First-principles data

Formula & Symmetry & Theory & Calculated QP gap E$_{g}$ (G₀W₀, no e–h interaction) [eV] \\
\hline
CdZn3(CN2)4 & I-42m & G0W0@r²SCAN, before the exciton & 4.70 \\
GeTe$_{2}$Se$_{2}$S$_{6}$O$_{18}$F$_{6}$ & No. 2 & G0W0@r²SCAN, before the exciton & 3.71 \\
ordered Sn$_{0.5}$Ge$_{0.5}$S & No. 31 & G0W0@r²SCAN, before the exciton & 1.32 \\
LiBO$_{2}$ & No. 36 & G0W0@r²SCAN, before the exciton & 8.76 \\
Ga2AlP3 & I-4m2 & G0W0@r²SCAN, before the exciton & 2.50 \\
monoclinic HfO$_{2}$ & No. 14 & G0W0@r²SCAN, before the exciton & 6.20 \\
CaMg$_{2}$P$_{2}$ & No. 164 & G0W0@r²SCAN, before the exciton & 2.63 \\